When Na3PO4 [R3c] is calculated with r²SCAN, the density is 2.71 g/cm³, the energy above competing phases is 29 meV/atom and the cohesive energy is 4.59 eV/atom. Experiment gives Na3PO4 (P-421c) a cohesive energy of 3550.7 kJ/mol (enthalpy of atomisation at 298 K). We ran r²SCAN on Ca3Ni2Se2 [R-3m] and found that its density is 4.23 g/cm³ and its cohesive energy is 4.22 eV/atom. We ran r²SCAN on SrNi2Si2 [I4/mmm] and found that its density is 5.22 g/cm³, its energy above competing phases is 155 meV/atom, its cohesive energy is 4.52 eV/atom and its states at Fermi level is 0.52 per eV per atom. We ran r2SCAN+rVV10 on ReTc5Sn2As12 [Fmm2] and found that its density is 8.79 g/cm³, its energy above competing phases is -4 meV/atom and its cohesive energy is 4.51 eV/atom. We ran r²SCAN on SrZnSi2O6 [C2/c] and found that its density is 4.35 g/cm³, its energy above competing phases is 26 meV/atom and its cohesive energy is 5.83 eV/atom. When LaSbTe [P4/nmm] is calculated with r2SCAN+rVV10, the density is 6.92 g/cm³, the energy above competing phases is 6 meV/atom, the cohesive energy is 4.67 eV/atom and the states at Fermi level is 0.23 per eV per atom. We ran r2SCAN+rVV10 on Cr2SnS4 [P2/m] and found that its density is 4.16 g/cm³, its energy above competing phases is 65 meV/atom, its cohesive energy is 4.16 eV/atom and its states at Fermi level is 0.05 per eV per atom. When TiB [Cmcm] is calculated with r²SCAN, the density is 4.60 g/cm³, the energy above competing phases is -14 meV/atom, the cohesive energy is 6.31 eV/atom and the states at Fermi level is 0.46 per eV per atom. Experimentally, TiB (Pnma) has a density of 4.57 g/cm³ and a cohesive energy of 279 kcal/mol (298 K). We ran r2SCAN+D4 on HgAsO3 [P-31m] and found that its density is 6.89 g/cm³ and its energy above competing phases is -16 meV/atom. We ran r²SCAN on V2OsSi [Ama2] and found that its density is 10.33 g/cm³, its energy above competing phases is -9 meV/atom, its cohesive energy is 6.09 eV/atom and its states at Fermi level is 0.51 per eV per atom. When LiBa2GaO4 [Cmc21] is calculated with r²SCAN, the density is 5.57 g/cm³, the energy above competing phases is 25 meV/atom and the cohesive energy is 5.01 eV/atom. We ran r²SCAN on ThO2 [Fm-3m] and found that its density is 9.98 g/cm³, its energy above competing phases is -367 meV/atom and its cohesive energy is 8.07 eV/atom. Experimentally, it has a density of 10 g/cm³ (face-centred cubic) and a cohesive energy of 8.022 eV per atom (heats of formation). When Ba2ThS3 [P-3m1] is calculated with PBEsol, the density is 6.04 g/cm³ and the states at Fermi level is 0.36 per eV per atom. When CsAuF2 [P4/mmm] is calculated with r²SCAN, the density is 6.14 g/cm³, the energy above competing phases is 80 meV/atom and the cohesive energy is 3.32 eV/atom. When TlPb2S2Br [C2/m] is calculated with r2SCAN+rVV10, the density is 7.46 g/cm³, the energy above competing phases is 32 meV/atom and the cohesive energy is 3.43 eV/atom. We ran r²SCAN on CaYCdTl [F-43m] and found that its density is 6.84 g/cm³, its energy above competing phases is 4 meV/atom, its cohesive energy is 2.80 eV/atom and its states at Fermi level is 0.39 per eV per atom. When SiB2O5 [P1] is calculated with r2SCAN+rVV10, the density is 2.10 g/cm³ and the cohesive energy is 6.66 eV/atom. When NaBCl4 [I-42m] is calculated with r2SCAN+rVV10, the density is 2.18 g/cm³ and the cohesive energy is 3.61 eV/atom. When LiTi3N4 [R-3m] is calculated with r²SCAN, the density is 4.48 g/cm³, the energy above competing phases is 42 meV/atom, the cohesive energy is 6.02 eV/atom and the states at Fermi level is 0.27 per eV per atom. We ran r²SCAN on Ti2MnBe2 [Fdd2] and found that its density is 4.33 g/cm³, its cohesive energy is 4.13 eV/atom and its states at Fermi level is 0.624 per eV per atom. When NbCl5 [I4/m] is calculated with r2SCAN+rVV10, the density is 2.90 g/cm³, the energy above competing phases is 105 meV/atom and the cohesive energy is 3.70 eV/atom. Measurements on NbCl5 (C2/m) find a density of 2.75 g/cm³ (298 K). We ran r²SCAN on face-centered cubic Sn and found that its density is 7.21 g/cm³, its cohesive energy is 3.01 eV/atom and its states at Fermi level is 0.511 per eV per atom. Measurements on Sn (I41/amd) find a cohesive energy of 301.2 kJ/mol (bulk heat of sublimation). Measurements on Sn (white tin, I41/amd) find a density of 7.29 g/cm³ (288 K). We ran r²SCAN on LiHF2 [I-4m2] and found that its density is 1.84 g/cm³ and its cohesive energy is 3.83 eV/atom. As measured, LiHF2 (R-3m) has a density of 2.22 g/cm³. We ran r2SCAN+D4 on ZrPI [Pmmn] and found that its density is 4.57 g/cm³ and its energy above competing phases is 116 meV/atom. When Li2Mg2PN [R-3m] is calculated with r2SCAN+rVV10, the density is 2.09 g/cm³ and the cohesive energy is 3.29 eV/atom. We ran r²SCAN on BaTaNbO6 [Pmc21] and found that its density is 6.75 g/cm³, its energy above competing phases is 1 meV/atom and its cohesive energy is 6.92 eV/atom. We ran r²SCAN on MgCu2Al [P63/mmc] and found that its density is 5.03 g/cm³, its energy above competing phases is 46 meV/atom, its cohesive energy is 3.47 eV/atom and its states at Fermi level is 0.25 per eV per atom. We ran r²SCAN on LaHfP2 [R-3m] and found that its density is 7.14 g/cm³, its energy above competing phases is 26 meV/atom, its cohesive energy is 5.87 eV/atom and its states at Fermi level is 0.36 per eV per atom. We ran PBEsol on V2IrB2 [P4/mbm] and found that its density is 10.38 g/cm³ and its states at Fermi level is 0.97 per eV per atom. When Rb2PdAs2 [Cmcm] is calculated with r2SCAN+rVV10, the density is 4.74 g/cm³, the energy above competing phases is -82 meV/atom and the cohesive energy is 3.06 eV/atom. We ran PBEsol on PbNb2CCl2 [P-3m1] and found that its density is 6.75 g/cm³ and its states at Fermi level is 0.36 per eV per atom. We ran r²SCAN on Li2S [P4/nmm] and found that its density is 1.74 g/cm³, its energy above competing phases is 88 meV/atom and its cohesive energy is 3.46 eV/atom. As measured, Li2S (Fm-3m) has a density of 1.66 g/cm³ (given as specific gravity) and a cohesive energy of 3.59 eV per atom (heats of formation).